First-principles data

Within Pollmann-Büttner model on r2SCAN+rVV10, with the ions' screening, Cs6 Mg1 S4 (P6$_3$mc) is found to have a direct excitonic binding energy corrected for screening by lattice polarization of 0.2545 eV and a direct exciton radius a$_X$ (lattice polarisation included) of 5.3 Å.

wurtz-stannite Cu$_2$ZnSiS$_4$ was studied in Pollmann-Büttner model on r2SCAN+rVV10, with the ions' screening, where its direct excitonic binding energy corrected for screening by lattice polarization equals 0.0421 eV and its direct exciton radius a$_X$ (lattice polarisation included) equals 19.4 Å.